[r2SCAN ΔSCF on r2SCAN+rVV10 geometries] O(2×2)/Ru(0001) surface with hcp-site O at 1/4 ML coverage, surface Ru atom (bonded to 9 Ru, and to Hf of the adsorbate; 1.2 Å below the adsorbate-free surface's top heavy atom) beside the adsorbed product of the step HfCl4 → HfCl3* + Cl*, surface coverage 0.99 nm⁻² (remark: its lab check passed, but had no case like this; the product may have lower forms): Fermi-referenced Ru 3d5/2 XPS binding energy calibrated to a single measured peak = 279.50 eV, XPS chemical shift of Ru 3d5/2 from the substrate component = -0.50 eV, Ru 3d5/2 CLS in the initial-state approximation, relative to the substrate peak = -0.53 eV, relaxation contribution to the Ru 3d5/2 chemical shift with respect to the substrate peak = 0.03 eV
[r2SCAN ΔSCF on r2SCAN+rVV10 geometries] RuAl(110) (clean surface), surface Ru atom (bonded to H, 6 Al and 4 Ru; 0.1 Å above the adsorbate-free surface's top heavy atom; one of 2 alike) beside intact adsorbed SiMe3(NHSiMe3), surface coverage 1.00 nm⁻² (remark: its lab check passed, but had no case like this; its calibration, in a metal, may not carry over; at best metastable, as a reacted form is lower): Fermi-referenced Ru 3d5/2 XPS binding energy calibrated to a single measured peak = 278.61 eV